formula; space group; theory; bulk modulus K [GPa]
Sr₃BiBr₃; Pm3̄m, #221; PET-MAD-S 1.6 (machine-learned potential); 28
CsK2AsO4; I-42m; DFT (PBEsol); 34